First-principles data

Crystal, Space group, System, Theory, Remark, Result, expt.
Cu2CoO5, C2/c, "species: O2, start: crystal", r2SCAN meta-GGA, -, mass loss as O₂ in the first decomposition step 6.0 %, -
Y₅Au₂Si₂(001), "Cmce, orthorhombic", -, r2SCAN meta-GGA, -, work function 2.98 eV, -
Mg₂SnO₄, "Imma, orthorhombic", -, r²SCAN+rVV10, -, atomic volume 11.3 Å^3/atom, -
beta-TaON, P21/c, -, DFT (PBEsol), -, calculated density 11.05 g cm⁻³; energy relative to competing phases -74 meV per atom, -
SrGaAlS₄, "Fddd, orthorhombic", -, HSE06 hybrid DFT, -, calculated band gap 4.21 eV, -
Zr4RuPd, P4/mmm, (103) surface, r2SCAN meta-GGA, -, specific surface energy 1.72 J/m2, -
defect chalcopyrite ZnGa2Se4, I-4, neutral Ga vacancy, r2SCAN meta-GGA, -, vacancy-induced change in total magnetic moment 1 Bohr magnetons, -
Mg₃₂WPt₁₆Sn₁₅, "Fmm2, orthorhombic", -, r2SCAN meta-GGA, -, largest local moment 1.27 Bohr magnetons; net magnetization 0.03 T, -
SrAl₂Te₄, "P4/nbm, tetragonal", -, r²SCAN+rVV10, -, rigidity modulus 18 GPa; E-modulus 45 GPa, -
scheelite-type SrWO₄, -, -, "r²SCAN+U, scaled to measurement", -, photoluminescence (PL) emission energy of divalent manganese from r2SCAN with a Hubbard U correction 2.26 eV, -
Th₂Ru, "I4/mcm, tetragonal", -, r2SCAN meta-GGA, -, ΔHf -0.34 eV per atom, -
LiZr3Te6, P-3m1, -, optB86b-vdW, -, calculated density 6.26 g cm⁻³; energy relative to competing phases 9 meV per atom; electronic DOS g(EF) 0.37 per eV per atom, -
NiCrTe₄, "P2/m, monoclinic", -, r²SCAN+rVV10, -, sliding energy barrier 5.76 meV/Å^2; sliding barrier ΔE_slide (larger value if there are two inequivalent gaps) 5.76 meV/Å^2, -
Ti3PtC, Imma, (100) surface, r2SCAN meta-GGA, -, specific surface energy 2.63 J/m2, -
Ge₃As₂P, "C2/m, monoclinic", -, DD-r²SCANH with spin-orbit coupling, -, calculated band gap 1.34 eV, -
Mo₂Ir₂PtB₅(010), "Imm2, orthorhombic", -, RPBE, "on the Ir side of (010), next to Ir and Mo", "activation barrier Ea for N₂(ads) dissociation calculated with the RPBE functional 2.18 eV; activation barrier Ea for dissociating gaseous N₂ on the surface, calculated with the RPBE functional 1.52 eV; E_ads(dissociated N₂, adjacent fragments, RPBE) 0.52 eV; transition-state energy ETS for dissociative adsorption of N₂ with the RPBE functional 1.522 eV", -
Bi₈Al₇Cr(BO₃)₁₆, "P1, triclinic", -, r2SCAN meta-GGA, -, bulk modulus B 28 GPa, -
Y3Pd4Al7, C2/m, (100) surface, r²SCAN+rVV10, -, work function 3.59 eV, -
Co₂Ge, "Pnma, orthorhombic", -, r2SCAN meta-GGA, -, crystal elongation from the Wulff construction 1.03; degree of flatness of the equilibrium particle shape 1.01; proportion of the equilibrium particle surface occupied by the dominant facet type 33 %; mean specific surface energy of the Wulff polyhedron 1.467 J/m2; ΔEf (5 nm particle) 0.146 eV per atom; equilibrium morphology sphericity 0.93, -
Y₄CI₅(001), "C2/m, monoclinic", -, r²SCAN+rVV10, -, specific surface energy 0.28 J/m2, -
beta-Ga₂O₃, "C2/m, monoclinic", -, evGW0 from r²SCAN, -, lowest direct quasiparticle bandgap at the evGW₀ level 5.21 eV, "smallest direct gap 4.9 eV (β, ARPES)"
Zr₅Ge₂Sb₂, "Cmcm, orthorhombic", -, r2SCAN meta-GGA, -, atomic volume 20.5 Å^3/atom, -
Sr₃PdAs₂, "Pnma, orthorhombic", H interstitial (Hᵢ), "r²SCAN+rVV10, against HSE06's band edges", -, "E_f(H_i⁺, EF = E_VBM) 1.07 eV", -
Ba₃Ni₂O₇(001), "I4/mmm, tetragonal", -, r2SCAN meta-GGA, -, specific surface energy 0.31 J/m2, -
Ca₇Mg₂₄SnO₃₂, "Fmmm, orthorhombic", -, r²SCAN0, -, calculated density 3.73 g cm⁻³; energy relative to competing phases 156 meV per atom, -
Y₃MoO₇, "C222₁, orthorhombic", -, r²SCAN+U, -, calculated density 5.48 g cm⁻³; energy relative to competing phases 4 meV per atom, -
ZnTe, F-43m, -, HSE06 hybrid DFT, -, calculated Eg^dir 2.24 eV, "band gap 2.26 eV (cubic, 300 K)"
Y₃Si₄, "Immm, orthorhombic", -, r2SCAN meta-GGA, -, magnetization M 0.00 μ_B/atom, -
SrMgO₂, "P3₁21, trigonal", -, r2SCAN meta-GGA, -, magnetization M 0.00 μ_B/atom, -
NdMgCu₄(211), "F4̄3m, cubic", -, r2SCAN meta-GGA, -, specific surface energy 1.37 J/m2, -
D019 MoIr₃, -, -, r2SCAN meta-GGA, -, ΔHf -0.36 eV per atom, -
Zn₂SiS₄(110), "I4̄, tetragonal", -, r²SCAN+rVV10, -, specific surface energy 0.94 J/m2, -